formula  space group  method  result
K4IrO4  C2/m  DFT-r2SCAN  mean atomic volume 18.9 Å^3/atom
Au$_6$InGe$_2$ (gold indium germanide)  C2/m, #12  DFT-r2SCAN  density of states at the Fermi energy including spin-orbit interaction 0.30 per eV per atom